Computed values

| Compound | Symmetry | Theory | Remark | Hole mass (harmonic mean over directions) [m_e] |
|---|---|---|---|---|
| SrCaN12 | F222 | r2SCAN | doubtful | 3.618 |